Calculated properties

Bi_4/Si(100)-p(2×2), clean, asymmetric dimers, most stable configuration found, no reaction with the surface; rev-vdW-DF2 (remark: the same calculation in r2SCAN+rVV10 missed its lab check); binding energy per atom against isolated adatoms (positive if bound): 0.63 eV; energy to detach one atom as an isolated adatom: 0.77 eV; binding energy per atom against free atoms (positive if bound): 3.38 eV; energy to split into adsorbed clusters of 2 and 2 atoms: -0.60 eV